First-principles data

Crystal, Space group, Method, ΔHf [eV per atom]
MgNbZr2, Fm-3m, DFT-PBE, 0.1
Fe3Rh, Pm-3m, DFT (r2SCAN), 0.0
NaO2Sb, C2/c, r2SCAN+rVV10, -1.7
YZnSi, P-6m2, DFT (r2SCAN), -0.7
O4Rb5Tl, P-1, DFT (r2SCAN), -1.2
Ga2LiMg3Sc3, P-62m, DFT-PBE, -0.3
Ta2NbS6, P3m1, r2SCAN+rVV10, -1.2
Nb4S8V, P6_3/mmc, DFT-PBEsol, -1.3
Mn3O8Zn2, R-3m, r2SCAN+U, -1.8
Au2CaO4Th, C2/m, hybrid DFT (HSE06), -2.2
ZrTiCo4, R-3m, DFT-PBE, -0.3
B12Cl2H12Li4, R-3, r2SCAN+rVV10, -0.5
MoO7SiSn, P1, r2SCANh, -2.2
AlDyIr2Si, P4/nmm, DFT-PBE, -1.0
tetradymite-type Sb2SeTe2, R-3m, DFT-PBE, -0.2
FO3V2, Amm2, r2SCAN+U, -2.7
Cu6S5, P-3m1, DFT (r2SCAN), -0.2
MgZnTiO4, Imma, DFT (r2SCAN), -2.8
Fe8NiRh, P1, DFT (r2SCAN), -0.1
Be2Co3Hf, P6/mmm, DFT-PBE, -0.3
LuMg3, P6_3/mmc, DFT (r2SCAN), 0.0
Li3NbS4, I-42m, hybrid DFT (HSE06), -1.3
AlCl2KS, Ima2, DFT (r2SCAN), -1.8
RbSmO2, R-3m, DFT-PBE, -2.6